Simulation summary

Q: What does HISS give for near-interface N_O plus F in an a-HfO2/a-In2O3 stack (in the amorphous In2O3, 0.6 Å away from interface 1) (remark: one site in one model; the glass itself may hold the carrier; the defect moves or rebonds away from this site; an unsure charge correction; its depth differs with its charge; the same calculation in HSE06 missed its lab check)?
A: The E_t − E_v (+4/-2), a-In2O3 is 2.95 eV.